Crystal; Functional; Remark; Harmonic free energy of adsorption at 10 Pa (200 °C) [eV]; Harmonic free energy of adsorption at 10 Pa (300 °C) [eV]; Harmonic free energy of adsorption at 10 Pa (400 °C) [eV]
HF adsorbed on Rh(100); r²SCAN+rVV10//rev-vdW-DF2; the same calculation in rev-vdW-DF2 missed its lab check on binding energies; 0.58; 0.76; 0.93